Calculated properties

Within MACE-MPA-0 (machine-learned potential), Cu3NiAs2 [#115] is found to have a V/N of 14.1 A^3/atom.

Within DFT (PBE), Ti4C3N [#166] (-1% equibiaxial strain in (0001)) is found to have a density of states within about 0.2 eV of the Fermi energy of 0.218 states/eV per atom, an energy difference ΔE with respect to the unstrained lattice of 3.824 meV/atom and an avg. in-plane stress (+ = tension) of -5.975 GPa.

Within DFT (r2SCAN), cubic CoLaO3 (external pressure of 10 GPa) (remark: doubtful) is found to have a net spin moment of 0.00 μB per atom. In experiments on CoLaO3 (perovskite, pseudocubic), the saturation moment per atom is 0.7 μB (10 K, per Co, at 25 kOe in plane; epitaxial film, tensile-strained on SrTiO3/Si(100), SQUID magnetometry).

Within DFT (PBEsol), rutile VO2 [#136] (-0.5% equibiaxial strain in (001)) (remark: doubtful) is found to have a density of states within about 0.2 eV of the Fermi energy of 0.833 states/eV per atom, an energy difference ΔE with respect to the unstrained lattice of 0.812 meV/atom and an avg. in-plane stress (+ = tension) of -2.207 GPa.

ordered Ga1.5Al0.5O3 [#8] (+3% equibiaxial strain in (001)) was studied in GFN1-xTB (tight binding), where its V/N equals 11.6 A^3/atom.

Within PET-OMAD-S (machine-learned potential), ordered Mg0.5Zn0.5O [#59] (uniaxial strain ∥ [001]: +3.6%, transverse dimensions constant) is found to have an energy difference ΔE with respect to the unstrained lattice of 10.83 meV/atom and an applied uniaxial stress (σ > 0 for tension) of 9.640 GPa.

Within GFN1-xTB (tight binding), 1T-TiSe2 (external pressure of 2 GPa) (remark: doubtful: it relaxed to a cell whose proportions differ from the given one's by over 8%) is found to have a density of states within about 0.2 eV of the Fermi energy of 0.754 states/eV per atom and a mean Fermi speed of 1.032 10⁵ m/s.

awaruite (Ni3Fe) was studied in revPBE, where its heat of formation equals -0.10 eV per atom.

HgPbS2 [#160] was studied in DFT (PBE) (remark: doubtful: it includes the strain energy of another functional's geometry), where its heat of formation equals -0.32 eV per atom.

Within PET-OMAD-S (machine-learned potential), TaNb2C3 [Immm] (-1% biaxial strain in the (001) plane) (remark: without LO-TO splitting) is found to have a highest Γ-point phonon frequency of 642 cm^-1.

Within DFT (PBEsol), HfNbCN [P4/mmm] is found to have a compression modulus of 302 GPa.

Pb2Zn3Ag3 [#25] was studied in PET-OMat-S (machine-learned potential), where its frequency of the lowest Γ-point optical mode (negative values denote imaginary frequencies) equals 26.97 cm^-1.